Mn at the Zr position (Mn_Zr) in HZO (HfZrO4) (space group Cmmm) was studied in HSE06 (remark: less sure for a partly filled d or f shell; a charge may not be stable; the carriers may be the host's own; the host's gap may be too narrow; this method missed its lab check), where its E(3+/2+) - E_VBM equals 0.08 eV, its E_CBM - E(3+/2+) equals 5.28 eV, its E(2+/1+) - E_VBM equals 0.13 eV and its E_CBM - E(2+/1+) equals 5.23 eV.
Within r2SCAN, an O atom (bonded to 3 Ga and 1 Zn at 1.88 to 2.14 Å) in amorphous GaZnO_x (Ga/Zn = 1/2) (quenched sample no. 6, free of defects) (remark: such values missed their lab check; a learned potential made the glass; the sign means little, as η is near 1) is found to have a ¹⁷O NMR quadrupolar coupling parameter C_Q of -2.55 MHz and an electric-field-gradient (EFG) asymmetry η of 0.94.
Al(CH2CHCH2)(C2H5)2* → Al(C2H5)2* + CH2CHCH2* on Al-terminated Ni2Al3(10-11) was studied in optB88-vdW//rev-vdW-DF2 (remark: the same calculation in rev-vdW-DF2 missed its lab check), where its E_a from the adsorbed reactant equals 0.03 eV and its apparent activation energy relative to the gas-phase reactant equals -2.37 eV.
Within r2SCAN, an In atom (bonded to 6 O; 3.87 Å from the defect) (the higher in coupling of 2 such) at an O vacancy with one H 5.5 Å away (charge +1; as H on metal; the missing O was bonded to 1 In and 2 Ga; the metals nearest to the vacant site are Ga at 1.8 Å, Ga at 2.1 Å, In at 2.3 Å, Ga at 2.8 Å and Ga at 3.3 Å) in amorphous In-Ga-Zn oxide (In:Ga:Zn = 2:3:1) (remark: such values missed their lab check, which had only other elements; a learned potential made the glass) is found to have a ¹¹⁵In quadrupolar coupling constant C_Q of 233 MHz and an electric-field-gradient (EFG) asymmetry η of 0.47.
Within ωB97X-D3(BJ), gaseous Hf(NMe2)3(OAc)⁺ (doublet, cation of: (acetato)tris(dimethylamido)hafnium) is found to have a Hirshfeld partial charge on hafnium of 0.76 e, a Hirshfeld charge of the most electron-rich dimethylamido ligand of -0.01 e, a maximum Hirshfeld group charge q(NMe2) of an individual dimethylamido ligand of 0.36 e, a Hirshfeld group charge of acetate of -0.10 e, a Hirshfeld N_α − N_β for the Hf atom of -0.01 and an algebraically smallest sum of Hirshfeld atomic spin populations over one NMe2 ligand of 0.04.
Within r2SCAN, Co hopping between interstitial positions in cubic scandium oxide (space group Ia-3) (path: the lowest for long-range travel, charge +1) (remark: the supercell may bias an open shell's anisotropy; not checked against measurements) is found to have a minimum eigenvalue of ΔP_ij = P_ij(saddle) − ⟨P_ij(ground state)⟩, averaged over orientations, P being the elastic dipole tensor (positive for expansion) of -2.8 eV, an intermediate principal value of the saddle-point elastic dipole tensor relative to the orientation-averaged ground state (positive = expansive) of 7.7 eV and a largest eigenvalue of ΔP_ij = P_ij(saddle) − ⟨P_ij(ground state)⟩ averaged over orientations (positive for lattice expansion) of 9.3 eV.
An O atom (neighbours Ga at 1.84 Å (which has 4 O), Zn at 1.88 Å (4 O), Zn at 1.91 Å (4 O)) in amorphous GaZnO_x (Ga/Zn = 1/5) (quenched, defect-free, sample ID 4, 1 eV broadening applied, energy calibrant: measured ZnO peak) was studied in r2SCAN with half a core hole (remark: not checked against measurements; a learned potential made the glass), where its oxygen K-shell absorption cross-section σ at the spectrum's only peak equals 1.35 Mb.
Mg at the Ga position paired with Be at the Ga position (Mg_Ga–Be_Ga) in β-gallium oxide (charge -1, spin 1/2, on the Ga site with 4 O at a mean 1.84 Å and the Ga site with 6 O at a mean 2.00 Å, about C1 symmetry, nucleus: Mg with 6 O at 2.00 to 2.17 Å, part of the defect, 2.17 Å from the atom with the most spin) was studied in HSE06 (remark: the isotropic part lacks core polarization), where its ²⁵Mg Fermi contact term a_iso equals 1.67 MHz and its anisotropic ²⁵Mg hyperfine coupling constant b (A∥ = a + 2b) equals -0.24 MHz.
Within PBEsol, Li-Ta codoped zincblende GaN with 12.5% and 12.5% of the cations replaced, respectively (relaxed lattice parameters and positions (zero stress), one Ga36Li6Ta6N48 SQS, no configurational averaging) (remark: not checked against measurements) is found to have a unit-cell parameter a of 4.546 Å.
Within RPBE, an added S atom in TiSi2 (space group Fddd) (having taken the site of one Si, which it pushed off, with a the shortest axis and c the longest) (remark: not checked against measurements; a lower pair with a displaced host atom isn't counted) is found to have a relative formation energy of S (most stable site = 0) under extreme Ti-rich conditions, at which a native defect forms at no energy cost of 3.15 eV, a relative formation energy of S (most stable site = 0) under extreme Si-rich conditions, at which a native defect forms at no energy cost of 1.64 eV and a formation energy relative to the most stable S site, at the midpoint of the chemical potential range of 2.31 eV.
A surface Cu atom (bonded to 8 Cu, and to B and Cl of the adsorbate; 0.1 Å above the adsorbate-free surface's top heavy atom; one of 2 alike) beside intact adsorbed BCl3 on clean Cu(100) (adsorbed at an areal density of 0.99/nm²) was studied in r2SCAN on r2SCAN+rVV10 geometries, where its initial-state Bader charge of Cu (no core hole) equals 0.11 e and its Bader charge of Cu with the core hole (hole charge included) equals 0.60 e.
Within rev-vdW-DF2 on r2SCAN+rVV10 geometries, the reaction Ge-S + HCl → Ge-Cl + H-S of one molecule with one Ge-S bond in amorphous-phase GeS2 (single 2.35 Å bond picked for low TS energy, attacked Ge 2-fold coordinated by S, leaving S 2-fold coordinated by Ge, bond angle at that S 83°) (remark: barely checked against measurements; a learned potential made the glass; probably about 0.2 eV too low, to judge by coupled cluster on molecules; next to no barrier is left with zero-point energy; the attacked bond doesn't fully break) is found to have an E_act with respect to the molecule's most favorable state next to the bond of 0.04 eV.
Within rev-vdW-DF2//r2SCAN+rVV10, AsH3 adsorbed on bare InP(110) (coverage 0.68 per nm², intact) (remark: the same calculation in r2SCAN+rVV10 missed its lab check) is found to have an E_ads (negative for stable adsorption) of -0.52 eV.
Within r2SCAN, Ir at an interstitial site (Ir_i) in pentatitanium trisilicide (Ti5Si3) (space group P63/mcm) (remark: not checked against measurements) is found to have a heat of solution of Ir from bulk iridium of 0.49 eV.
Substitutional N paired with substitutional Be (N_C–Be_C) in diamond (carbon) (charge +1, spin 1, about C3v symmetry, nucleus: C with 3 C at 1.49 to 1.51 Å and 1 Be at 1.71 Å, with the most spin, mean of 3 alike) was studied in PBEsol on HSE06 geometries, where its isotropic HFCC for ¹³C equals 16.1 MHz, its axial component b of the carbon-13 hyperfine tensor (A∥ = a + 2b) equals 12.1 MHz and its site spin magnetisation (Voronoi-cell integration) equals 0.203 electrons.
Within r2SCAN+rVV10 with HSE06 band edges, Ir at the As position (Ir_As) in monoclinic arsenic telluride (Wyckoff position 4i, 6-fold coordinated by Te at 2.87 Å on average, chemical potentials chosen to minimize the formation energy, μ_Ir = -1.91 eV and μ_As = -0.02 eV referenced to the elements) (remark: a lower state may be missing; not checked against measurements) is found to have an E_f(q = 0, E_F = E_VBM) of 1.08 eV, an E_f(q = -2, E_F = E_VBM) of 2.67 eV and an energy of defect formation with the Fermi level at the gap centre of 1.08 eV.
the gas-phase proton-transfer reaction VOCl3 + N2H4 → VO(NH2NH)Cl2 + HCl was studied in ωB97M-V//ωB97X-D3(BJ) (remark: this method missed its lab check on activation energies), where its enthalpic barrier at 298 K from infinitely separated reactants along the singlet reaction path equals -17.9 kJ/mol.
Within RPBE//r2SCAN+rVV10, the reaction O-H* + ZnEt2 → O-ZnEt* + C2H6 (first ligand exchange) on Si0.5Ge0.5(100), with OH on each dimer's Si and H on its Ge, on alternate sides of the row (slab model with a 1.22 nm² lateral cell) (remark: r2SCAN+rVV10 missed its lab check on barriers; one random arrangement of the alloy) is found to have an E_a from the adsorbed state of 0.75 eV, a transition-state energy relative to the separated reactants of 1.08 eV, a reverse barrier from the adsorbed products of 1.91 eV and an energetic span δE, max(E_j − E_i) with state j after state i, desorption included of 1.08 eV.
A Zn atom (bonded to 5 O; to 4 O without the defect; 3.73 Å from the defect) at an O vacancy with one H 2.9 Å away (charge -1; as H on metal; the missing O was bonded to 3 Ga; the metals nearest to the vacant site are Ga at 1.5 Å, Ga at 1.6 Å, Ga at 2.1 Å, Ga at 3.1 Å and Ga at 3.5 Å) in amorphous GaZnO_x (Ga/Zn = 5/1) was studied in LAK on r2SCAN geometries (remark: such values missed their lab check; a learned potential made the glass; metals trap two of the electrons), where its C_Q (e²qQ/h) of ⁶⁷Zn equals 12.2 MHz.
Within PBEsol, the band of the symmetric Sn-H stretch of SnH3 bonded to Si (one mode per cell) at the reacting site after the step SnH4(g) → SnH3* + H* (at two bonded surface atoms (bare Si and bare Si)) on otherwise H-passivated (110) surface of Si (computational cell 1.3 nm² in area) (remark: the product may have lower forms) is found to have an average length of the bonds undergoing the stretching vibration of 1.720 Å.
Within RPBE//rev-vdW-DF2, the dissociation of adsorbed Co(CH2CHCH2)(CO)3 into adsorbed Co(CO)3 and CH2CHCH2 on Si-terminated CoSi2(111) with 6.1 preadsorbed I atoms per nm² (slab area 1.49 × 10⁻¹⁴ cm² per cell) (remark: the barrier may be far too high, as the path may not begin at the reactant's lowest pose; the layer rearranges into a higher form than its reference, and a lower one may exist; the search may have missed a lower arrangement of the layer; a lower path may have been missed; the reactant is unbound in this method, so this means little) is found to have an E_a from the adsorbed reactant of 3.42 eV.
layered hexagonal (held flat) Al0.75Sc0.25N with Si on 6.25% of the cation sites and compensating vacancies on 2.08% of the cation sites (clamped to the wurtzite phase's (0001) plane at -1% biaxial strain, one quasi-random Al32Sc12Si3N48 cell) was studied in r2SCAN (remark: the same calculation in HSE06 missed its lab check), where its calculated electronic band gap (counting any defect levels) equals 2.33 eV.
Within r2SCAN, an O atom (bonded to 3 In and 1 Ga; 3.45 Å from the defect) at an O vacancy (charge +2; the missing O was bonded to 1 In, 2 Ga and 1 Zn; nearest metals In at 1.9 Å, Ga at 2.2 Å, Zn at 2.2 Å, Ga at 2.3 Å and Zn at 2.9 Å) in a-InGaZnO (In:Ga:Zn = 2:1:1) (remark: not checked against measurements; a learned potential made the glass; without the cell's charged background, about 0.2 eV higher per unit of positive charge; with the core hole its sign may differ) is found to have an initial-state O 1s binding energy relative to the average for oxygen in the defect-free film of 1.19 eV and an O 1s binding energy shift without final-state effects, relative to the same atom in the absence of the defect of 0.10 eV.
diffusion of the interstitial C along the coincidence interface of Al3Sc(111) with N-terminated TiN(111) (matched at 1:4 surface cells, rotated by 0°, TiN strained by -3.4% and -3.4%) was studied in r2SCAN (remark: this method missed its lab check; an idealized interface), where its E_m along [10-1] equals 1.11 eV, its E_m along [-12-1] equals 1.11 eV, its migration barrier along the easiest direction, referenced to bulk equals -0.87 eV and its migration barrier in the easiest direction minus the bulk's, plus the segregation energy equals -0.99 eV.